Simulation summary

| Compound | Symmetry | System | Theory | Remark | Result |
|---|---|---|---|---|---|
| 4H-SiC | P63mc | Rh on Si's site, 4H polytype, hexagonal (h) Si site, charge +1, no free-carrier scattering, 1e20 defects/cm³ | PBEsol (partly with r²SCAN force constants) + T-matrix and Boltzmann transport | the same calculation in r2SCAN missed its lab check on dopants that give free carriers; the defect's scattering is probably a little low; from a small supercell, whose images affect the defect strongly | mean inverse phonon lifetime at 2 THz from defect-induced force-constant changes alone 0.075 ns⁻¹; mean inverse phonon lifetime at 3 THz from defect-induced force-constant changes alone 0.41 ns⁻¹; mean inverse phonon lifetime at 4 THz from defect-induced force-constant changes alone 1.5 ns⁻¹; mean inverse phonon lifetime at 6 THz from defect-induced force-constant changes alone 22 ns⁻¹; mean inverse phonon lifetime at 8 THz from defect-induced force-constant changes alone 110 ns⁻¹; mean inverse phonon lifetime at 12 THz from defect-induced force-constant changes alone 61 ns⁻¹ |
| c-Si | - | N at a substitutional site, 1×10²⁰ cm⁻³ neutral defects, each with 1 unpaired electron and nitrogen relaxed off-center | HSE06 (partly with r²SCAN force constants) + T-matrix and Boltzmann transport | the same calculation in r2SCAN missed its lab check; leaves out scattering by the defect's spin or reorientation; from a small supercell, whose images affect the defect strongly | mean inverse phonon lifetime at 1 THz from defect-induced force-constant changes alone 0.12 ns⁻¹; mean inverse phonon lifetime at 1.5 THz from defect-induced force-constant changes alone 0.71 ns⁻¹; mean inverse phonon lifetime at 2 THz from defect-induced force-constant changes alone 2.8 ns⁻¹; mean inverse phonon lifetime at 3 THz from defect-induced force-constant changes alone 36 ns⁻¹; mean inverse phonon lifetime at 4 THz from defect-induced force-constant changes alone 95 ns⁻¹; mean inverse phonon lifetime at 6 THz from defect-induced force-constant changes alone 130 ns⁻¹ |
| B4 ZnO | - | Al incorporated on the Zn sublattice, 1×10²⁰ cm⁻³ of defects in the +1 charge state, neglecting phonon-carrier scattering | PBEsol (partly with r²SCAN force constants) + T-matrix and Boltzmann transport | the same calculation in r2SCAN missed its lab check on dopants that give free carriers; the defect's scattering is probably a little low | mean inverse phonon lifetime at 1.5 THz from defect-induced force-constant changes alone 0.90 ns⁻¹; mean inverse phonon lifetime at 2 THz from defect-induced force-constant changes alone 2.5 ns⁻¹; mean inverse phonon lifetime at 3 THz from defect-induced force-constant changes alone 17 ns⁻¹; mean inverse phonon lifetime at 4 THz from defect-induced force-constant changes alone 30 ns⁻¹ |
| zincblende Ge0.5Si0.5 | - | Be incorporated on the Ge sublattice, ordered host, 1×10²⁰ defects per cm³ in charge state -2, excluding free-carrier scattering | r²SCAN + T-matrix and Boltzmann transport | this method missed its lab check on dopants that give free carriers; the real, disordered material conducts heat much less well | mean inverse phonon lifetime at 0.5 THz from defect-induced force-constant changes alone 0.0031 ns⁻¹; mean inverse phonon lifetime at 1 THz from defect-induced force-constant changes alone 0.049 ns⁻¹; mean inverse phonon lifetime at 1.5 THz from defect-induced force-constant changes alone 0.26 ns⁻¹; mean inverse phonon lifetime at 2 THz from defect-induced force-constant changes alone 1.0 ns⁻¹; mean inverse phonon lifetime at 3 THz from defect-induced force-constant changes alone 9.9 ns⁻¹; mean inverse phonon lifetime at 4 THz from defect-induced force-constant changes alone 10 ns⁻¹ |